First-principles data

Formula & Symmetry & Method & Energy of mixing from MnSi2 and MnGe2 in the I4/mmm structure [meV/atom] \\
\hline
MnSiGe & Fmm2, no. 42 & LDA & 37.63 \\